formula, space group, case, method, result, observed
Cu2InGaO4, P2/m, -, MACE-MPA-0 (machine-learned potential), shear modulus (Hill average) 46.07 GPa; Young's modulus (Hill average) 123.5 GPa, -
ScTiN2, P4/mmm, at 10 GPa, r²SCAN, density of states within about 0.2 eV of the Fermi level 0.272 states/eV per atom; mean Fermi velocity 6.863 10⁵ m/s, -
Si2GeSn, Cm, -, r²SCAN, density of states within about 0.4 eV of the Fermi level 0.098 states/eV per atom, -
SrTiO3, Pm-3m, cell parameters taken from SrMnO3, RPBE, Poisson's ratio (Hill average) 0.246; longitudinal speed of sound in a polycrystal 8.556 km/s; transverse speed of sound in a polycrystal 4.966 km/s; elastic Debye temperature 721.4 K, "SrTiO3 (perovskite, Pm-3m): longitudinal speed of sound 8.03 km/s (isotropic aggregate); unstrained SrTiO3 (Pm-3m): Debye temperature 490 K; unstrained SrTiO3 (perovskite, cubic, Pm-3m): Poisson's ratio 0.226 (298 K, Hill average of single-crystal constants, ultrasonic pulse), transverse speed of sound 4.778 km/s (298 K, Hill average of single-crystal constants, ultrasonic pulse)"
MnCoNi6, Pmm2, +3% axial strain in the [001] direction, GGA-PBE, longest distance from Ni to its first shell of neighbours 2.637 Å; mean transverse strain -0.807 %, -
AuInSn2, P-3m1, -, LDA, density of states within about 0.2 eV of the Fermi level 0.353 states/eV per atom; mean Fermi velocity 9.300 10⁵ m/s, -
Ge5C3, P3m1, -, LDA, volume 14.7 Å³/atom, -
Cu2InGaS4, I-4, -, GGA-PBEsol, formation energy -0.57 eV/atom, -